According to EV93, ZnPbSe2 [P4/mmm] has a N(E) within ~0.4 eV of EF of 0.210 states/eV per atom.
At the DFT-PBEsol level, HfTaGa [Ima2, orthorhombic] shows a N(E) within ~0.4 eV of EF of 0.493 states/eV per atom, a GH of 105.5 GPa, a Young's modulus E in the Hill approximation of 260.8 GPa, a ν_VRH of 0.236, a longitudinal sound velocity vl (polycrystalline) of 4.762 km s⁻¹ and a polycrystalline shear wave velocity of 2.800 km s⁻¹.
According to AM05, Nb₅W₄ [I4/mmm, tetragonal] has a N(E) within ~0.4 eV of EF of 0.795 states/eV per atom.
According to r2SCAN-L, a neutral Xe interstitial in Y4Ga3Al [Pmm2] (32-atom cell) has a N(E) within ~0.4 eV of EF of 0.686 states/eV per atom.
According to HSEsol, a neutral vacancy on the Fe sublattice (site 1 of 2) in YFe₆Ga₆ [Immm, orthorhombic] (26 atoms/cell) has a N(E) within ~0.4 eV of EF of 0.367 states/eV per atom, a spin polarisation near the Fermi level of -13.75 %, a cell spin magnetic moment of 28.12 μB and a highest spin moment of any atom of 2.890 μB.
At the DFT-PBEsol level, Sc incorporated on the Nb sublattice (site 2 of 3) in Nb₅Ir₄Zn [P4/mmm, tetragonal] (sublattice concentration 1/20) shows a N(E) within ~0.4 eV of EF of 0.811 states/eV per atom.
At the DFT-r2SCAN level, Pb incorporated on the Co sublattice in CsCl-type cobalt monosilicide (sublattice concentration 1/16) shows a N(E) within ~0.4 eV of EF of 0.367 states/eV per atom, a spin polarisation near the Fermi level of -1.25 %, a cell spin magnetic moment of 0.747 μB and a highest spin moment of any atom of 0.844 μB.
At the HISS level, Sc2Pt2In [P4/mbm] shows a N(E) within ~0.4 eV of EF of 0.449 states/eV per atom.
According to DFT-HSE06, a neutral Al antisite on the Au site (8-fold site) in YAu₂Al₄Si [P4/nmm, tetragonal] (32 atoms/cell) has a N(E) within ~0.4 eV of EF of 0.195 states/eV per atom.
According to DFT-r2SCAN, U₂Ni₂Sn [P4/mbm, tetragonal] has a N(E) within ~0.4 eV of EF of 1.268 states/eV per atom, a spin polarisation near the Fermi level of 41.15 % and a highest spin moment of any atom of 1.011 μB.
At the DFT-PBEsol level, Ir₃Sn [P4/mmm, tetragonal] shows a N(E) within ~0.4 eV of EF of 0.977 states/eV per atom.
At the BEEF-vdW level, Ti substituting for Ta (site 3 of 3) in Ta5Mo3 [C2/m] (1 in 15) shows a N(E) within ~0.4 eV of EF of 0.864 states/eV per atom.